Calculated properties

Within B3LYP-D4/C-PCM with no outer waters, aqueous [Ru(C3H2O4)(OH)(H2O)4]⁻ (octahedral, singlet, ligand bound by 1 carboxyl O; ligand, in any protonation state: malonate) is found to have a Ru–O(carboxyl) distance of 2.091 Å, a r(Ru-OH) of 2.082 Å, a shortest Ru–OH2 bond length of 2.147 Å and a longest Ru–O(H2O) bond of 2.208 Å.